Computed values

| compound | symmetry | case | functional | remark | result | experiment |
|---|---|---|---|---|---|---|
| ScIn2AlN4 | C2/m | - | mBJ | - | computed smallest direct gap 2.892 eV | - |
| Ga2NP | R3m | -1% uniaxial strain along [1-100] | GGA-PBEsol | doubtful | electron-phonon coupling constant λ 0.159; electrons' mean free path at 300 K 24.63 nm | - |
| Mg3Co4Si4 | I-43m, cubic | - | MACE-MPA-0 (machine-learned potential) | without LO-TO splitting | top optical phonon 479 cm-1 | - |
| cesium hexachloroniobate(V) | R-3, rhombohedral | - | GGA-PBEsol | - | lowest optical phonon at the zone centre (negative if imaginary) 43.04 cm⁻¹; mean electronic relative permittivity 3.597; long-wavelength refractive index (mean over directions) 1.897; birefringence (extraordinary less ordinary index) 0.024 | - |
| Al2S2ClBr | Cm, monoclinic | -1.2% biaxial strain in the (010) plane | rVV10 | - | volume 24.5 Å³/atom | - |
| CuInSi2O6 | R32, rhombohedral | - | OFR2 | - | density of states within about 0.2 eV of the Fermi level 0.427 states/eV per atom | - |
| AlGaTe2 | Cm | - | SG4 | doubtful: it includes the strain energy of another functional's geometry | energy of formation -0.27 eV/atom | - |
| PdCu3 | R-3m, rhombohedral | - | HSE | - | density of states within about 0.4 eV of the Fermi level 0.245 states/eV per atom | - |
| NiAuSn4 | P4/mmm | - | r²SCAN | - | density of states within about 0.2 eV of the Fermi level 0.377 states/eV per atom; Drude plasma energy (mean over directions) 6.607 eV; Drude plasma energy (in the basal plane) 6.657 eV; Drude plasma energy (along c) 6.505 eV; resistivity times mean free path, ρλ (mean over directions) 11.18 10⁻¹⁶ Ω m²; resistivity times mean free path, ρλ (in the basal plane) 11.05 10⁻¹⁶ Ω m² | - |
| θ-alumina | C2/m, monoclinic | at 6 GPa | GLLB-SC | - | computed band gap 8.42 eV | Al2O3 (θ, C2/m) at ambient pressure: band gap 7.4 eV |
| Ti2CuAl5 | P4/mmm, tetragonal | - | PET-OMAD-S (machine-learned potential) | - | bulk modulus 103 GPa | - |
| MgAs2O6 | P-31m, trigonal | - | HSE | without LO-TO splitting | top optical phonon 770 cm-1 | - |